Calculations on Zn₁₁Ca₂Ba in Immm (shear strain of +1.12% between the [001] and [100] directions) with r²SCAN yield a mean NN distance of 2.705 Å, a shortest bond length from Zn to its first coordination sphere of 2.562 Å and a largest Zn–ligand distance in the first coordination shell of 3.138 Å.